Simulation summary

rutile SnO₂(110) hydroxylated to 4.7 terminal OH and 4.7 bridging OH per nm², F atom (in F5W; bonded to W; accepting an H bond from O; one of 4 alike) of the adsorbed product of the step O-H* + WF6 → O-WF5* + HF, θ = 0.78 nm⁻²; r2SCAN+rVV10 (remark: the product may have lower forms); bond length F-W: 1.88 Å; hydrogen-bond length from H to its acceptor (accepted from O): 1.94 Å; height above the adsorbate-free surface's top heavy atom: 2.0 Å